First-principles data

r2SCAN meta-GGA gives the (100) surface of Fe7Si (space group I4/mmm) (3.9 Å thick film) a workfunction of 4.80 eV.

r2SCAN meta-GGA gives Bi4PbAlSr2 (space group Pmma) a volume of 30.8 Å3/atom.

OFR2 gives Sn2ZrSe6 (space group P-3m1) a calculated largest energy gap near the Fermi level of 0.552 eV and a calculated occupied-unoccupied gap of 0.552 eV.

r2SCAN+rVV10 gives Al4PtRh2 (space group C2/m) a volume of 14.7 Å3/atom.

r2SCAN meta-GGA gives the (110) surface of LaGa4Al (space group Cmcm) (4.3 Å film) an average nearest-neighbor distance of 2.625 Å, a z_max − z_min of the slab's atomic positions of 2.852 Å and a shortest nearest-neighbor distance of 2.445 Å.

MACE-MPA-0 (machine-learned potential) gives the (11-20) surface of MnPbTeO6 (space group P312) (10.2 Å film) (remark: not the ground state) a surface energy γ of 0.89 J/m^2.

DFT (PBEsol) predicts that GaIn4N5 (space group Imm2) has a volume of 14.6 Å3/atom.

r2SCAN+SOC gives LaU3As4 (space group Pm-3m) (remark: doubtful: it includes the strain energy of another functional's geometry) a formation energy referenced to the Fm-3m phases of UAs and LaAs of 8.958 meV per atom.

rVV10 gives a substitutional P impurity at the Se site (site 4 of 4) in Pt5SSe4Te5 (space group P3m1) (site fraction 1/12) a substitutional energy of 0.31 eV.

HSE06 hybrid DFT predicts that the (11-20) surface of Al4NiPtRu2 (space group R-3m) (8.4 Å thick film) has a workfunction of 4.90 eV.

r2SCAN meta-GGA gives a neutral native Ba interstitial in RuBaSbO6 (space group P312) (27 atoms/cell) a total magnetization of the cell of 7 μB and a maximum site-projected spin moment of 1.958 μB.

r2SCAN+rVV10 gives a substitutional Mn impurity at the vanadium site (next to 8 V) in RuV7 (space group Im-3m) (site fraction 1/28) (remark: doubtful: it includes the strain energy of another functional's geometry) a substitutional energy of -0.30 eV.

MACE-MPA-0 (machine-learned potential) gives In5P4Sb (space group Imm2) a B_0 of 60 GPa.

r2SCAN+D3(BJ) gives a 2D slab of WTaS3Se (space group Cm) (1-layer) a cleaving energy of 0.47 J/m^2.

SOGGA predicts that a substitutional P impurity at the Se site in In2Ba3O5Se (space group P4/mmm) (site fraction 1/4) has a total magnetization of the cell of 1.002 μB.

r2SCAN meta-GGA gives the (11-20) surface of InNi2CoSb (space group P-6m2) (4.1 Å thick film) an average nearest-neighbor distance of 2.463 Å, a z_max − z_min of the slab's atomic positions of 2.554 Å and a shortest nearest-neighbor distance of 2.433 Å.